Pd6La2Si3 (P-62m) by r2SCAN meta-GGA → mean atoms-in-molecules (AIM) charge on La 1.63 e, mean atoms-in-molecules (AIM) charge on Pd -0.68 e, mean atoms-in-molecules (AIM) charge on Si 0.26 e
RhRuTaGe (I-4m2) by r2SCAN meta-GGA → mean atoms-in-molecules (AIM) charge on Ta 1.44 e, mean atoms-in-molecules (AIM) charge on Ru -0.65 e, mean atoms-in-molecules (AIM) charge on Rh -0.73 e, mean atoms-in-molecules (AIM) charge on Ge -0.06 e
Pd2MgSi (Pnma) by r2SCAN meta-GGA → mean atoms-in-molecules (AIM) charge on Mg 1.62 e, mean atoms-in-molecules (AIM) charge on Pd -0.94 e, mean atoms-in-molecules (AIM) charge on Si 0.25 e
Sn4Cu3RhLa2 (P-4m2) by r2SCAN meta-GGA → mean atoms-in-molecules (AIM) charge on La 1.54 e, mean atoms-in-molecules (AIM) charge on Rh -0.98 e, mean atoms-in-molecules (AIM) charge on Cu -0.43 e, mean atoms-in-molecules (AIM) charge on Sn -0.20 e